DFT results

formula & symmetry & system & theory & remark & ionization energy [eV] \\
\hline
Sb$_{6}$S$_{4}$Te$_{5}$ & - & neutral Te$_\text{S}$ defect (site 1 of 4) in a sheet, 30-atom simulation cell & HSE06 & doubtful & 5.20 \\
Cu$_{5}$CsSe$_{3}$ & Pmma, #51 & (100) slab, thickness t = 5.0 Å & r2SCAN & - & 3.98 \\
Ba$_{2}$SbSnP & P2$_{1}$/m, #11 & (100) slab, thickness t = 14.7 Å & PBEsol & - & 2.91 \\
MnSbSe$_{2}$Br & Pnma, #62 & (001) slab, thickness t = 12.7 Å & HISS & not the ground state & 5.79 \\
Al$_{2}$BAs$_{3}$ & Imm2, #44 & (010) slab, thickness t = 5.7 Å & r2SCAN & - & 4.73 \\
trirutile Ta$_{2}$ZnO$_{6}$ & - & (100) slab, thickness t = 9.5 Å & PBEsol & - & 7.72 \\
Sc$_{2}$Se$_{2}$Te & Immm, #71 & (100) slab, thickness t = 3.9 Å & r2SCAN & - & 5.61 \\
HfTeSe$_{4}$ & C2/m, #12 & 2D sheet, 3-layer stack & HSE06+D3 & - & 5.73 \\
Li$_{2}$NaSb & Fm$\bar{3}$m, #225 & (110) slab, thickness t = 21.5 Å & HISS+SOC & - & 3.95 \\
RbCsH$_{2}$Cl$_{4}$ & I422, #97 & (100) slab, thickness t = 3.6 Å & LDA & - & 7.03 \\
BiSn$_{3}$LiTe$_{5}$ & - & (11$\bar{2}$0) surface slab, ~9 Å thick, indexed on the ordered crystal's axes, outermost Sn replaced by Pb & HSE06 & - & 4.54 \\
Mo$_{2}$WS$_{5}$Te & Cm, #8 & 2D sheet, thickness 1 layer & PBEsol & doubtful & 5.26 \\
LaCN$_{2}$F & P2$_{1}$/m, #11 & (110) slab, thickness t = 12.6 Å & SCAN+rVV10 & - & 5.54 \\
Mo$_{2}$SeTe$_{3}$ & Cm, #8 & 2D sheet, thickness 1 layer & LDA & doubtful & 5.39 \\
MgF$_{2}$ & Pbcn, #60 & (010) slab, thickness t = 11.1 Å & TASK & - & 9.02 \\
Pb3Zn2S2Te3 & Cm & (010) surface, 6.1 Å film & PBEsol & - & 4.91 \\